sapphire (aluminium oxide), complex formed by a C-on-Al substitution and a Ge-on-Al substitution, charge +1, spin 1/2, about C3 symmetry, nucleus: Al with 6 O at 1.88 to 1.96 Å, 2.75 Å from the atom with the most spin
functional: DD-PBE0 on HSE06 geometries
e²qQ/h of ²⁷Al: 1.88 MHz
Voronoi spin population of the atom: 0.011 electrons